(010)-oriented Li3Cs2Br5 surface (C2/m), 8.7 Å thick film by SOGGA -> conduction band minimum below the vacuum level 1.76 eV
BaTiV2O8 (C2/m), (110) surface, 14.1 Å film by DFT-PBEsol -> conduction band minimum below the vacuum level 3.95 eV